At the harmonic transition-state theory on r2SCAN+rVV10//rev-vdW-DF2 level, dissociation of adsorbed Ru(acac)2(CO)2 into Ru(acac)(CO)2* and acac* on ruthenium(0001) bearing a C2H5 precoverage of 4.4 nm⁻² (1.59 nm² cell, acac: acetylacetonate) (remark: the same calculation in rev-vdW-DF2 missed its lab check on clean surfaces' barriers; the layer rearranges into a higher form than its reference, and a lower one may exist; the search may have missed a lower arrangement of the layer; a lower path may have been missed; any barrier to entering the layer is left out; may be too fast, as any rise to the separated fragments isn't counted) shows a log10 of the probability of reaction per impinging gas molecule at 300 °C, provided the layer does not block it of -4.8.